r2SCAN run on La10Ag8ZnPt [I4/mmm] finished: ΔH_f = -0.36 eV/atom